Simulation summary

HSE06 on r2SCAN geometries gives an O atom (bonded to 2 In and 1 Ga; 3.63 Å from the defect) at an O vacancy (charge 0; the missing O was bonded to 3 In; nearest metals In at 1.9 Å, In at 2.0 Å, In at 3.0 Å, Zn at 3.3 Å and In at 3.6 Å) in low-density amorphous InGaZnO4 (4.75 g/cm³) (remark: such values missed their lab check; a learned potential made the glass; the sign means little, as η is near 1) an oxygen-17 quadrupolar coupling C_Q of 3.93 MHz.